Calculated properties

r2SCAN run on NiSi (MnP prototype), (111) twin boundary, B interstitial, 1 solute atom per 1.14 nm² (remark: not checked against measurements) finished: lowest segregation energy relative to an interstitial site in bulk NiSi (negative = favored) = -1.77 eV